Simulation summary

Crystal & Symmetry & System & Theory & Result \\
\hline
Cr2La3N6 & I4/mmm & (101) surface plane, 11.2 Å slab & PBEsol+DMFT & largest persistent d-electron local moment in the paramagnet 1.103 μB; largest equal-time local magnetic moment of any d shell 2.107 μB; mass enhancement factor 1.776 \\
Ga6RhSr & P4/mmm & neutral vacant Sr site, simulation box of 32 atoms & PBEsol+DMFT & largest persistent d-electron local moment in the paramagnet 0.031 μB; largest equal-time local magnetic moment of any d shell 1.123 μB \\
Co3Nb & - & (0001)-oriented slab, ca. 14 Å thick, outermost cobalt exchanged for iridium & PBEsol+DMFT & largest persistent d-electron local moment in the paramagnet 0.301 μB; largest equal-time local magnetic moment of any d shell 1.733 μB; mass enhancement factor 1.407 \\
TiAl3-type Pt3V & - & - & PBEsol+DMFT & largest persistent d-electron local moment in the paramagnet 0.643 μB; largest equal-time local magnetic moment of any d shell 1.969 μB \\